tungsten mononitride (space group P6_3mc, hexagonal), (10-10) surface plane, 10.0 Å film / WC / density of states within about 0.4 eV of the Fermi energy: 0.601 states/eV per atom